First-principles data

1. Sb$_{2}$Se$_{2}$Te, free-standing 2D crystal: PBEsol hole mass (harmonic mean over directions) 0.453 m_e
2. ordered PbZr$_{0.5}$Hf$_{0.5}$O$_{3}$ [Pmm2, No. 25], (001) biaxial strain, ε = +2%: rSCAN (remark: doubtful) hole mass (harmonic mean over directions) 0.649 m_e
3. Sb2SeTe2, sheet, +3% uniaxial strain along a shortest lattice vector: PBEsol hole mass (harmonic mean over directions) 0.396 m_e
4. S$_{2}$Zr [P$\bar{3}$m1, No. 164], (0001) biaxial strain, ε = -0.5%: PBE+D3(BJ) hole mass (harmonic mean over directions) 0.609 m_e, energy relative to the unstrained cell 0.598 meV/atom, mean in-plane stress, positive in tension -0.819 GPa
5. ordered Cs$_{0.5}$Li$_{1.5}$S [P$\bar{3}$m1, No. 164]: PW91 hole mass (harmonic mean over directions) 2.697 m_e
6. ordered NaTa$_{0.5}$Nb$_{0.5}$O$_{3}$ [R3, No. 146]: TPSS (remark: doubtful) hole mass (harmonic mean over directions) 4.481 m_e
7. chalcopyrite MgP$_{2}$Si, (001) biaxial strain, ε = +1.5%: LDA hole mass (harmonic mean over directions) 0.323 m_e
8. Ge$_{2}$SbScSe$_{5}$ [P3m1, No. 156]: rev-vdW-DF2 (remark: doubtful) hole mass (harmonic mean over directions) 0.842 m_e
9. Ge$_{3}$O$_{6}$S [P2$_{1}$/m, No. 11]: LDA hole mass (harmonic mean over directions) 2.009 m_e
10. LiMnO$_{2}$ [P2/c, No. 13], +1.5% shear deformation between [001] and [010]: PBE (remark: doubtful: the differences between the cells may be largely numerical noise or rounding) hole mass (harmonic mean over directions) 0.857 m_e
11. stishovite (O$_{2}$Si) [P4$_{2}$/mnm, No. 136]: revTPSS hole mass (harmonic mean over directions) 1.206 m_e
12. ordered W$_{0.25}$Mo$_{0.75}$S$_{1.5}$Se$_{0.5}$ [Cm, No. 8], under 3 GPa: GFN1-xTB (tight binding) (remark: doubtful: it relaxed to a cell whose proportions differ from the given one's by over 8%) hole mass (harmonic mean over directions) 0.774 m_e